Computed values

HSE run on ZrO2 in Pca21, interstitial K (remark: a lower state may be missing; the carriers may be the host's own; a further charge may be stable; this method missed its lab check) finished: most positive thermodynamically stable charge state = 1 e, lowest stable charge state q = 0.00 e
HSE run on MgO in Fm-3m, Ni on Mg's site (remark: a further charge may be stable; this method missed its lab check) finished: most positive thermodynamically stable charge state = 2 e, lowest stable charge state q = -1 e
HSE run on rhombohedral YOF in R-3m, C on Y's site (remark: a further charge may be stable; this method missed its lab check) finished: most positive thermodynamically stable charge state = 1 e, lowest stable charge state q = -3 e
HSE run on cadmoselite (CdSe), Cr in an interstitial position (Cr_{i}) (remark: a lower state may be missing; a further charge may be stable; this method missed its lab check) finished: most positive thermodynamically stable charge state = 2 e, lowest stable charge state q = 0.00 e